Calculated properties

CuMgAs (No. 129); the relaxation of a second structure type (r2SCAN); calculated change of the functional's gap to the half-Heusler form: -0.12 eV; change of volume to the half-Heusler form: 2.8 %